Simulation summary

compound, symmetry, case, method, result
RhIr2NbO8, Imm2, -, LAK, density of states within about 0.4 eV of the Fermi level 0.327 states/eV per atom
MgZn2O3, Cmc21, +3% [010]/[100] shear strain, LDA+U, electron effective mass 0.27 m_e
PtIrNiAl, R3m, -, SevenNet-l3i5 (machine-learned potential), elastic constant C11 290.0 GPa; elastic constant C12 281.6 GPa; elastic constant C13 158.2 GPa; elastic constant C33 262.4 GPa; elastic constant C44 6.08 GPa
K2Zn6O7, P42/mnm, -0.75% (100) biaxial strain, r2SCAN meta-GGA, "energy relative to the unstrained cell -0.695 meV/atom; mean in-plane stress, positive in tension -1.072 GPa"